First-principles data

At the LDA on r2SCAN+rVV10 geometries level, a free-standing ($\bar{1}$11) slab of monoclinic (P21/c) HfO$_2$ with 5 cation layers (H$_2$O adsorbed on both faces, 4 per 44 Å² on each) (remark: the same calculation in r2SCAN+rVV10 missed its lab check) shows a surface energy (mean of both faces, relative to the crystal and free H2O at 0 K) of -0.8 J/m² and an energy change from the bare film (per H2O taken up, negative if favorable) of -1.522 eV. At the LDA on r2SCAN+rVV10 geometries level, a slab model of the tetragonal ZrO$_2$ (101) surface (P42/nmc, free-standing, 5 cation layers) (indexed with a = 3.6 Å, b = 3.6 Å, c = 5.2 Å, clean slab biaxially strained by -3%) (remark: not checked against measurements) shows a surface energy (mean of both faces, relative to the equally strained crystal) of 1.1 J/m², an energy relative to the bulk monoclinic (P21/c) phase without strain of 383.8 meV per cation, an energy of the equally strained crystal that it was cut from relative to the bulk monoclinic (P21/c) phase without strain of 94.9 meV per cation and a magnitude of the difference between its faces' vacuum levels of 0.01 eV. According to r2SCAN+rVV10, a Pca2_1 Hf$_{0.5}$Zr$_{0.5}$O$_2$ (010) slab in vacuum (6 cation layers) (polarized along c, alternating planes of hafnium and zirconium, 2 oxygen per 27 Å² of each face exchanged for 2 fluorine apiece) (remark: not checked against measurements; it may have no barrier to the lower form; only metastable) has a surface energy (mean of both faces, relative to the crystal and free HF and H2O at 0 K) of -1.1 J/m², an energy relative to the bulk monoclinic (P21/c) phase and free HF and H2O at 0 K of -259.0 meV per cation, an energy change from the bare film (per O replaced by 2 F, taking up HF and giving off H2O, negative if favorable) of -2.718 eV, an energy above the lowest structure found for this film of 65 meV per cation, a magnitude of the difference between its faces' vacuum levels of 0.01 eV and a change in ionisation energy from the bare film (from the bulk band edge, mean of both faces) of 0.04 eV.